Simulation summary

Calculations on intermetallic Y3IrPd3(3-2-12) surface in R-3 with r2SCAN meta-GGA yield a surface energy γ of 1.37 J m⁻². With r2SCAN meta-GGA, we obtain for a (0001) slab of ScTlB (scandium thallium boride) in R-3m a surface energy γ of 0.61 J m⁻². Calculations on MnP-type iridium monosilicide(011) surface with r2SCAN meta-GGA yield a surface energy γ of 1.67 J m⁻². Calculations on a (210) slab of CoAlSi (cobalt aluminum silicide) in F-43m (nonmagnetic calculation) with r2SCAN meta-GGA yield a surface energy γ of 1.89 J m⁻².